Calculated properties

According to r2SCAN, sapphire (alumina) (temperature: 900) has a r2SCAN-BTE phonon thermal conductivity at 900 K, maximised over all directions of 10.80 W/mK, a κL (avg., isotopically pure, 900 K, r2SCAN-BTE) of 10.41 W/mK, a τ_4ph⁻¹/τ_tot⁻¹ for heat-carrying modes (r2SCAN-BTE, T = 900 K) of 10.5 %, a Λ50 at 900 K (phonon BTE, r2SCAN) of 9.1 nm, a r2SCAN-BTE κl ∥ a at 900 K of 10.21 W/mK and a component of the lattice thermal conductivity tensor along b at 900 K (DFT-r2SCAN, BTE) of 10.21 W/mK. According to HSE06, CuIn3P2S2 (space group P-4m2) has a calculated smallest direct gap of 1.06 eV and a calculated band-gap energy (incl. SOC) of 1.06 eV. According to phonons alone in PBEsol, with the spins held in order, at 300 K, Fe₅Ni₂ (space group I4/mmm) has a phonon-limited electrical resistivity at 300 K of 5.91 uOhm cm and a phonon-limited electron mean free path at 300 K of 24.4 nm. At the HSE06 level, chalcopyrite BeGeAs₂ shows a calculated electronic band gap of 1.30 eV. According to r2SCAN, ZnIn2SnP4 (space group I-4) has a r2SCAN electronic dielectric constant of 10.14. According to r2SCAN, LaTeCl (space group P4/nmm) has a formation energy of -2.31 eV per atom. According to r2SCAN+rVV10, Cs₂Cd₃Te₄ (space group Ibam) has a net spin moment of 0.00 μB per atom. At the r2SCAN level, rocksalt-derived Mg₂NbN₃ (space group C2/m) shows a conduction-band effective mass of 0.45 m0.